Computed values

HSE06 gives tetragonal Ga₂GeSe (I4̄2d, tetragonal) a calculated least direct gap of 1.19 eV and a calculated band gap with spin-orbit coupling of 1.08 eV.
r2SCAN gives hexagonal rhodium metal (Rh) (P6₃/mmc, hexagonal) a shear modulus of 141 GPa and a Young's modulus of 363 GPa. In the lab, Rh (fcc, Fm-3m) shows a shear modulus of 147 GPa and a Young's modulus of 386 GPa.
r2SCAN+rVV10 predicts that a (011̄1) slab of trigonal Sr₂CaF₆ (P3̄m1, trigonal) has a surface energy of 0.53 J/m².
r2SCAN, without spin-orbit coupling, over all directions predicts that triclinic Cu₃GaAl₈O₁₅ (P1, triclinic) has a mean electron mass of 0.65 electron masses.
r2SCAN+rVV10 predicts that a (118) slab of tetragonal Mg₅Te₄S (I4̄m2, tetragonal) has a surface energy of 0.55 J/m².
HSE06 gives orthorhombic Na₂Li₂ZnTeO₆ (Fddd, orthorhombic) a volume of 10.5 Å³ per atom.
r2SCAN predicts that orthorhombic BaP₁₀ (Cmc2₁, orthorhombic) has a density of 2.94 g/cm³, an energy above competing phases of -9 meV/atom and a cohesive energy of 3.61 eV/atom.
r2SCAN predicts that orthorhombic LaAg₂AlS₄ (I222, orthorhombic) has an electronic permittivity by r2SCAN of 7.26.